DFT results

Ti2NbIn in Fm-3m, (110) surface, 9.2 Å film
functional: r2SCAN+rVV10
density of states within about 0.2 eV of the Fermi energy: 1.109 states/eV per atom